When the reaction Ru(C6H6)(chd) → Ru(C6H6)* + chd (Ru(C6H6)(chd) = (benzene)(1,3-cyclohexadiene)ruthenium) at a full inhibitor layer of (dimethylamino)trimethylsilane (bound by SiMe3(NMe2) + H* → SiC3H9* + C2H7N; 2.8 per nm²), less one molecule per cell, on amorphous SiO2 film surface with an areal OH density of 4.1/nm² (in-plane cell area 1.45 nm², pressure of the gas 10 Pa) is calculated with transition-state theory on r2SCAN+rVV10 (remark: not checked against measurements; no saddle was found; one patch of a glass that a learned potential made; the products lie above the transition state; the slab has a lower form; with estimated vibrations), the log10(r_net / s⁻¹) per site at 150 °C, competing reactions neglected is -33.0, the log10(r_net / s⁻¹) per site at 250 °C, competing reactions neglected is -25.9 and the log10(r_net / s⁻¹) per site at 350 °C, competing reactions neglected is -21.1.